Simulation summary

r²SCAN run on PdHf2O5 [P21/c] finished: mass density = 9.72 g cm⁻³, E_compound − E_competing phases = 127 meV/atom, atomization energy per atom = 6.75 eV atom⁻¹
r2SCAN+rVV10 run on InSbSiSe5 [P3m1] finished: mass density = 4.99 g cm⁻³, E_compound − E_competing phases = 236 meV/atom, atomization energy per atom = 3.23 eV atom⁻¹, density of states at the Fermi energy = 0.49 per eV per atom
HSE06 run on Lu6MgSnO12 [Pa-3], treated as non-magnetic finished: mass density = 8.50 g cm⁻³
r²SCAN run on gamma-Ge3N4 [Fd-3m] finished: mass density = 6.56 g cm⁻³, atomization energy per atom = 4.46 eV atom⁻¹ [experiment: density 6.57 g/cm³ (γ, spinel)]
r²SCAN run on Na2SiH6 [P-3m1] finished: mass density = 1.57 g cm⁻³, E_compound − E_competing phases = -4 meV/atom, atomization energy per atom = 2.45 eV atom⁻¹
r2SCAN+rVV10 run on MgMn2Rh2P4 [P-3m1] finished: mass density = 5.66 g cm⁻³, E_compound − E_competing phases = 207 meV/atom, atomization energy per atom = 4.38 eV atom⁻¹, density of states at the Fermi energy = 0.33 per eV per atom
r²SCAN run on Mn2Cu3Ga [P-3m1] finished: mass density = 7.85 g cm⁻³, E_compound − E_competing phases = 82 meV/atom, atomization energy per atom = 3.59 eV atom⁻¹, density of states at the Fermi energy = 0.41 per eV per atom
r²SCAN run on Nb3Fe3H [Fd-3m] finished: mass density = 8.09 g cm⁻³, E_compound − E_competing phases = 37 meV/atom, atomization energy per atom = 5.16 eV atom⁻¹, density of states at the Fermi energy = 0.69 per eV per atom
r2SCAN+rVV10 run on MgNi2Bi [P4/mmm] finished: mass density = 9.35 g cm⁻³, E_compound − E_competing phases = 229 meV/atom, atomization energy per atom = 3.47 eV atom⁻¹, density of states at the Fermi energy = 0.50 per eV per atom
r2SCAN+rVV10 run on InGaSe [Cmcm] finished: mass density = 5.85 g cm⁻³, E_compound − E_competing phases = 138 meV/atom, atomization energy per atom = 3.11 eV atom⁻¹, density of states at the Fermi energy = 0.23 per eV per atom
r2SCAN+U run on IrV2O5 [P1] finished: mass density = 7.31 g cm⁻³, E_compound − E_competing phases = 144 meV/atom
r²SCAN run on Mo9Si [P63/mmc] finished: mass density = 9.39 g cm⁻³, E_compound − E_competing phases = 331 meV/atom, atomization energy per atom = 5.33 eV atom⁻¹, density of states at the Fermi energy = 0.58 per eV per atom